Pd(001) bonded to thortveitite-type Y₂Si₂O₇(111) / r2SCAN+rVV10 / metal–substrate distance: 1.96 Å
Fm-3m Fe3Si(111) on P63/m Si3N4(0001), fit 2 / r2SCAN+rVV10 (remark: this method failed a lab check: work of separation) / ideal work of separation (W_sep): 3.71 J/m²
TiAlN₂(001) [rock salt (100)]/MgO(100) / r2SCAN+rVV10 with HSE06 band edges (remark: this method failed a lab check: a barrier's change between two metals on one substrate) / electron injection barrier: 0.589 eV / hole injection barrier: 6.10 eV
Sr₂NBr(0001)/MoSe₂(0001) heterointerface / r2SCAN+rVV10 with HSE06 band edges / valence band offset E_v(Sr₂NBr) − E_v(MoSe₂): -0.484 eV / conduction band offset E_c(Sr₂NBr) − E_c(MoSe₂): 0.993 eV
YB₁₂(111) deposited on Te₄O₉(0001) / r2SCAN+rVV10 (remark: this method failed a lab check: work of separation) / ideal work of separation (W_sep): 2.39 J/m²
Gd₂BiO₂(101) deposited on AlGaN₂(100) [wurtzite (11-20)] / r2SCAN+rVV10 / d_min (film–substrate): 1.76 Å / interface dipole Δ: -1.29 eV
orthorhombic Li₂AlF₅(010) [Cmcm, No. 63] / r2SCAN / E_surf: 0.41 J/m²
ZrNI/GaS heterobilayer / HSE06 with r2SCAN's spin-orbit shift / calculated energy gap of GaS: 3.30 eV / calculated energy gap of ZrNI: 1.17 eV
amorphous Ho0.7Si0.3O1.41N0.16 on GaN / r2SCAN with hybrid band edges (remark: a learned potential made the glass; this method failed a lab check: barrier for electrons; 4f levels left out) / electron barrier height: 1.84 eV
PtF₄(100)/hexagonal MoS₂(0001) heterointerface / r2SCAN+rVV10 with HSE06 band edges / valence band offset E_v(PtF₄) − E_v(MoS₂): -2.13 eV / conduction band offset E_c(PtF₄) − E_c(MoS₂): -0.279 eV
LaRh₂(110)/Li₂S(110), lattice match 2 / r2SCAN+rVV10 with HSE06 band edges (remark: this method failed a lab check: a barrier's change between two metals on one substrate) / electron injection barrier: 1.58 eV / hole injection barrier: 2.74 eV
orthorhombic MgHgSe₂(010) [Pmn2₁, No. 31] / r2SCAN / E_surf: 0.21 J/m²
interface between Cr₃Ge and SiGe(001) / r2SCAN with HSE06 band edges / electron injection barrier: 0.679 eV / hole injection barrier: 0.355 eV
orthorhombic V₆Cr₅Co [Immm, No. 71] / r2SCAN+rVV10 / largest atomic magnetic moment: 1.40 μB / μ_0M_s: 0.16 T / unsigned degree of spin polarisation at E_F: 52 %
Ti₂N(110) deposited on body-centered cubic W(110) / r2SCAN+rVV10 / ideal work of separation (W_sep): 4.22 J/m² / d_min (film–substrate): 2.44 Å / ΔΦ (Ti₂N relative to W): -1.59 eV
hexagonal CdSe(101̄0) deposited on LaCuO₂(011̄2) / r2SCAN+rVV10 / ideal work of separation (W_sep): 0.660 J/m² / d_min (film–substrate): 2.22 Å / interface dipole Δ: 1.19 eV